{"compound": "Ge3NbSi7W4", "space_group": "Cm", "method": "PBEsol", "volume per atom [A^3/atom]": 14.0}
{"compound": "ZrTaTi6Si8", "space_group": "Pmm2", "system": "at 4 GPa", "method": "MACE-MPA-0 (machine-learned potential)", "volume per atom [A^3/atom]": 14.7}
{"compound": "Cl6CsLi4Rb", "space_group": "C2/m", "method": "PBEsol", "ΔHf [eV/atom]": -2.07}
{"compound": "aluminum nitride", "space_group": "P6_3/mmc", "system": "initially NiAs-type", "method": "PET-OMAD-S+D3(BJ) (machine-learned potential)", "Debye temperature from elastic wave velocities [K]": 1143, "measured": "AlN (hexagonal, P63mc): Debye temperature = 950 K (from elastic constants, from polycrystalline elastic constants)"}
{"compound": "AuB2C2Li", "space_group": "P-3m1", "method": "SevenNet-l3i5 (machine-learned potential)", "ΔHf [eV/atom]": -0.08}
{"compound": "ReW4", "space_group": "R-3m", "method": "PBEsol", "density [g/cm^3]": 19.75, "mean nearest-neighbor separation [angstrom]": 2.713, "cell length a [angstrom]": 4.443, "c-axis length [angstrom]": 13.60, "mean Re-site bond distance (CN = 8) [angstrom]": 2.725}
{"compound": "GePbRu6", "space_group": "P-6m2", "method": "SevenNet-l3i5 (machine-learned potential)", "wavenumber of the lowest-lying optical phonon at the Brillouin zone centre (negative if imaginary) [cm-1]": -71.15}
{"compound": "wurtzite zinc(II) oxide", "method": "GW (G0W0 from PBE)", "calculated electronic band gap [eV]": 2.02, "measured": "band gap = 3.2 eV (300 K)"}